DFT results

Compound  Symmetry  Method  Remark  Net moment [μB per atom]
In<sub>3</sub>GaN<sub>4</sub>  Cm  hybrid DFT (HSE06)  -  0.00
ScHfTa<sub>2</sub>Nb<sub>2</sub>O<sub>3</sub>N<sub>7</sub>  Cm  DFT (r2SCAN)  -  0.00
Al3Ni2Tb  P6/mmm, #191  DFT (r2SCAN)  4f moments left out  0.00
Al<sub>3</sub>BC  P6<sub>3</sub>/mmc  DFT (r2SCAN)  -  0.00
Cu<sub>3</sub>Zn<sub>2</sub>S<sub>5</sub>  R3m  DFT (r2SCAN)  -  0.00
perovskite HgTiO<sub>3</sub>  R-3c  DFT (r2SCAN)  -  0.00
KLiO2  P63/mmc  DFT (r2SCAN)  -  0.00
Ag<sub>2</sub>Cr<sub>3</sub>Hf<sub>4</sub>Si<sub>3</sub>O<sub>24</sub>  R32  DFT (r2SCAN)  -  0.00
YAgO<sub>2</sub>  R-3m  r²SCANh  -  0.00
OF2  Imm2  r²SCAN+rVV10  -  0.00
Ag<sub>3</sub>SnGe<sub>4</sub>P<sub>6</sub>  I-42m  DFT (r2SCAN)  -  0.00
MgGa4  P-3m1  r²SCAN+rVV10  -  0.00
TiTa2N3  P63/mmc  DFT (r2SCAN)  -  0.00
CuGaTeS  Cc  DFT (r2SCAN)  -  0.00
AsCsGaSb3  Pnma, #62  r²SCAN+rVV10  -  0.00
Hf2IrCuGe2  I-42d  hybrid DFT (HSE06)  -  0.00